At the r²SCAN+rVV10 level, the reaction HfCp(NMe2)3 → C11H22HfN3* + H* (by C-H scission, on the surface's metal atoms; HfCp(NMe2)3 = (cyclopentadienyl)tris(dimethylamido)hafnium) on clean c-TaN(100), distorted (lateral cell area: 1.54 nm²) (remark: this method missed its lab check on barriers; a structure isn't fully relaxed; includes a rearrangement of the surface; the ideal slab's distortion is peculiar to this cell) shows an activation barrier (from the adsorbed state) of 1.13 eV.

At the optB88-vdW//r²SCAN+rVV10 level, the reaction HfCl4 → HfCl3* + Cl* (opening one of the surface's Si-O bonds) on α-cristobalite SiO2(101) with 4.9 OCH3 per nm² (1.63 nm² cell) (remark: r2SCAN+rVV10 missed its lab check on barriers; a higher saddle may lie on the way) shows an activation barrier (from the adsorbed state) of 1.73 eV and a transition-state energy (relative to the separated reactants) of 0.69 eV.